DFT results

We ran DFT (PBEsol) on the Y-Hf-Zn compound Y3HfZn4 (P4/mmm, #123) and found that its DOS within ~0.2 eV of EF is 0.986 states/eV per atom, its GH is 35.96 GPa, its Hill-averaged Young's modulus is 93.44 GPa, its C11 is 102.0 GPa, its C12 is 65.24 GPa and its C13 is 63.77 GPa. When barium lanthanum hafnium oxide (BaLa2HfO6) (R3, #146) (on the lattice of SrLa2HfO6) is calculated with HSE06 hybrid DFT, the calculated minimum vertical band gap is 5.974 eV. We ran HSE06 hybrid DFT on lanthanum cobalt copper carbide (La2CoCuC) (P4/mmm, #123) and found that its DOS within ~0.2 eV of EF is 0.361 states/eV per atom. When CsKAsH (P3m1) is calculated with DFT (PBEsol), the electron effective mass m* is 0.26 m_e.